Formula & Symmetry & Case & observed & Theory & Remark & Phonon contribution to the basal-plane electrical resistivity at 300 K [μΩ cm] & c-axis resistivity due to electron-phonon scattering at 300 K [μΩ cm] & Electron-phonon coupling constant λ & Electronic MFP λ$_{e}$ (T = 300 K) [nm] \\
\hline
LaZnAsN & R3m & - & - & r²SCAN & - & 63.62 & 105.1 & 0.600 & 2.777 \\
BaHf$_{2}$As$_{2}$ & I4/mmm & - & - & r²SCAN & - & 35.15 & 62.47 & 0.585 & 4.135 \\
ScCuGe & P$\bar{6}$2m & - & - & GGA-PBEsol & doubtful & 49.53 & 18.86 & 0.109 & 15.43 \\
CdAg & I4$_{1}$/amd & keeping the AuAg lattice & unstrained CdAg (Pm-3m): resistivity = 6.6 μΩ cm (298 K) & GGA-PBEsol & - & 2.886 & 3.188 & 0.222 & 29.42 \\